| formula | symmetry | method | remark | result |
|---|---|---|---|---|
| hexagonal BaCaO2 | P63/mmc | N12 | - | hole effective mass m_h* harmonically averaged over directions 0.883 m_e; Hill shear modulus 47.46 GPa; Young's modulus (Voigt–Reuss–Hill average) 121.1 GPa; C11 151.2 GPa; C12 65.43 GPa |
| rhombohedral CaCd2Zn2S5 | R3m | PBEsol | - | hole effective mass m_h* harmonically averaged over directions 0.490 m_e |
| Co2Ir2Sb4TeSe3 | P1 | r2SCAN | doubtful | hole effective mass m_h* harmonically averaged over directions 0.339 m_e |
| GdGa3O6 | C2/m | r2SCAN | doubtful | hole effective mass m_h* harmonically averaged over directions 1.700 m_e |